DFT results

According to DFT (PBEsol), a (001)-oriented surface of HfBaSe3 (Cmcm, #63) (10.4 Å thick film) has an ionization potential of 4.78 eV.
According to MACE-MPA-0 (machine-learned potential), Ni4Pt5Co4 (I4/m, #87) has a formation enthalpy of -0.05 eV/atom.
At the r²SCAN+SOC level, Ir5WTi6 (Cmmm, #65) shows an average DOS within approximately ±0.4 eV of the Fermi level of 0.823 states/eV per atom.
At the r2SCAN meta-GGA level, V_Ir⁰ in PdIrLa4Te2 (P2/m, #10) (32 atoms/cell) shows an average DOS within approximately ±0.4 eV of the Fermi level of 0.695 states/eV per atom.
At the r2SCAN meta-GGA level, V_In⁰ in InNb3 (P4/mmm, #123) (32 atoms/cell) shows an average outward displacement of the defect's nearest neighbors of -0.050 angstrom and a maximum atomic displacement in the host lattice of 0.097 angstrom.
At the r2SCAN meta-GGA level, Mo_Ru (next to 4 Al and 4 Ti) in Al2IrRu3Ti2 (P4/mmm, #123) (substitution level 1/12) shows a lattice constant a of 3.035 angstrom, a unit-cell edge length c of 12.14 angstrom, an average nearest-neighbor distance at the 8-coordinate dopant site of 2.638 angstrom and a volume change per atom of 0.721 %.
At the HSE06 hybrid DFT level, AuZr3N (Pm-3m, #221) shows a calculated band gap of 0.00 eV.
According to DFT-LDA, HfSr6O8 (Fm-3m, #225) (remark: doubtful) has a hole effective mass (harmonic mean over directions) of 1.264 mₑ.
According to HSE12, a neutral B interstitial in Ag5Pb2O6 (P-31m) (26-atom cell) has an average DOS within approximately ±0.4 eV of the Fermi level of 0.041 states/eV per atom.
According to HSE12, Cd2Mg4YLa (P4/mmm, #123) has a volume per atom of 24.2 A^3/atom.
At the r2SCAN meta-GGA level, a (100)-oriented surface of La5NS4 (R-3m, #166) (13.6 Å thick film) shows a vacuum work function of 3.46 eV.
According to HSE06 hybrid DFT, a (110)-oriented surface of Sc5Sb4S (I4/mmm, #139) (5.7 Å thick film) has a vacuum work function of 3.84 eV.
At the DFT (PBEsol) level, a (11-20)-oriented surface of SnZr4C2Se (P-6m2, #187) (6.8 Å thick film) shows a surface energy of 2.17 J/m².
According to MACE-MPA-0 (machine-learned potential), a (010)-oriented surface of CdPb5Se6 (C2/m, #12) (6.4 Å thick film) has a surface energy of 0.36 J/m².
According to r²SCAN+SOC, the (110) surface of Ba3Zn4Ge2 (C2/m) (4.1 Å film) has a vacuum work function of 1.64 eV.
According to r2SCAN meta-GGA, Ti3RuCu2 (P4/mmm) has an average DOS within approximately ±0.4 eV of the Fermi level of 0.754 states/eV per atom, a degree of spin polarisation around EF of 0.08 % and a highest spin moment of any atom of 0.863 μB.